MACE-MPA-0 (machine-learned potential) predicts that PdNi₅Mg₃Sb₃ in Imm2, No. 44 has a formation energy of -0.29 eV/atom.

LDA gives AlPt₆Ge in I4̄2m, No. 121 (remark: doubtful: it includes the strain energy of another functional's geometry) a formation energy of -0.52 eV/atom.